First-principles data

Compound & System & Functional & Remark & Result \\
\hline
clean (100)-oriented TiN surface & reaction Ru(EtCp)(NC4H4) → Ru(NC4H4)* + EtCp* (Ru(EtCp)(NC4H4) = (ethylcyclopentadienyl)(pyrrolyl)ruthenium), 1.16 nm² of surface per supercell & rev-vdW-DF2//r2SCAN+rVV10 & r2SCAN+rVV10 missed its lab check on barriers; a lower, reacted state exists; crowded by its periodic images & activation barrier (from the adsorbed state) 1.65 eV \\
clean (110) surface of copper & reaction [C6H6N]* + MoO2Cl2 → Cl* + [C6H6N]MoO2Cl at a full inhibitor layer of aniline (bound by aniline → C6H6N* + ½ H2; 3.7 per nm²), in-plane cell area 1.08 nm², pressure of the gas 10 Pa & transition-state theory on optB88-vdW//r2SCAN+rVV10 & not checked against measurements; from a constrained structure, not a true saddle; the top may be a constrained point on the way into the layer; with estimated vibrations & log10 of the net rate per site in s⁻¹, ignoring competing reactions (250 °C) -0.5; log10 of the net rate per site in s⁻¹, ignoring competing reactions (400 °C) -0.5; log10 of the net rate per site in s⁻¹, ignoring competing reactions (550 °C) -0.4 \\
amorphous HfO$_{2}$ surface bearing 6.7 OH groups per nm² & trichloro(cyclopentadienyl)hafnium adsorbed on a full inhibitor layer of acetic acid (bound by AcOH + OH* → C2H3O2* + H2O; 6.7 per nm²), less one molecule per cell,, 1.19 nm² of surface per supercell & ωB97M-V//r2SCAN+rVV10 & not checked against measurements; includes a rearrangement of the surface; one patch of a glass that a learned potential made & molecular adsorption energy (negative if bound) -1.30 eV \\
amorphous Si3N4 with 4.3 NH2 and 4.3 NH per nm² & reaction [C8H17O3P]H* + Ru(EtCp)2 → [C8H17O3P]Ru(EtCp)* + EtCpH (Ru(EtCp)2 = bis(ethylcyclopentadienyl)ruthenium) at a full inhibitor layer of octylphosphonic acid (bound by OctPO3H2 + NH2* → PC8H18O3* + NH3; 4.3 per nm²), less one molecule per cell,, 1.16 nm² cell & optB88-vdW//r2SCAN+rVV10 & not checked against measurements; from a constrained structure, not a true saddle; its edge-sharing tetrahedra may be unusually reactive; one patch of a glass that a learned potential made; the reference layer relaxed to a lower form; the slab has a lower form & transition-state energy (relative to the separated reactants) 0.95 eV; activation barrier (from the adsorbed state) 1.81 eV \\
clean (0001) surface of ruthenium & reaction Ru(EtCp)2 → C14H17Ru* + H* (by C-H scission; Ru(EtCp)2 = bis(ethylcyclopentadienyl)ruthenium) at a full inhibitor layer of 1-octanethiol (bound by OctSH → C8H17S* + ½ H2; 5.7 per nm²), less one molecule per cell,, 1.57 nm² of surface per supercell & r2SCAN+rVV10 & not checked against measurements; the reference layer relaxed to a lower form & reaction energy (from the separated reactants to the adsorbed products) 0.64 eV \\
clean (110) surface of tungsten & reaction [C4H9S]* + HfI4 → I* + [C4H9S]HfI3 at a full inhibitor layer of butanethiol (bound by BuSH → C4H9S* + ½ H2; 6.1 per nm²), less one molecule per cell,, 1.48 nm² of surface per supercell & r2SCAN+rVV10 & the reference layer relaxed to a lower form & Bader charge of the reacting W atom at the transition state 0.42 e; Bader charge of the reacting S atom at the transition state -0.72 e; Bader charge of the reacting Hf atom at the transition state 1.52 e; Bader charge of the reacting I atom at the transition state -0.42 e \\
amorphous SiO$_{2}$ surface bearing 4.1 OH groups per nm² & reaction O-H* + ZrCp(NMe2)3 → O-Zr(C5H5)(NMe2)2* + HNMe2 (ZrCp(NMe2)3 = (cyclopentadienyl)tris(dimethylamido)zirconium) at a full inhibitor layer of (dimethylamino)trimethylsilane (bound by SiMe3(NMe2) + H* → SiC3H9* + C2H7N; 2.8 per nm²), less one molecule per cell,, 1.45 nm² of surface per supercell & optB88-vdW//r2SCAN+rVV10 & not checked against measurements; one patch of a glass that a learned potential made; the slab has a lower form & reaction energy (from the separated reactants to the adsorbed products) -1.32 eV \\
amorphous MoO$_{3}$, OH coverage 4.1 nm⁻² (native MoOx model) & reaction O-[C4H12NSi]* + Hf(NMe2)4 → O-Hf(NMe2)3* + [C4H12NSi]NMe2 (Hf(NMe2)4 = tetrakis(dimethylamido)hafnium) at a full inhibitor layer of bis(dimethylamino)dimethylsilane (bound by SiMe2(NMe2)2 + H* → SiC4H12N* + C2H7N; 2.0 per nm²), less one molecule per cell,, 1.46 nm² of surface per supercell & r2SCAN+rVV10 & not checked against measurements; a structure isn't fully relaxed; from a constrained structure, not a true saddle; its electronic state is in doubt; may be too low, as electrons probably enter the slab's coarsely sampled conduction band; one patch of a glass that a learned potential made & transition-state energy (relative to the separated reactants) -0.09 eV; activation barrier (from the adsorbed state) 2.02 eV \\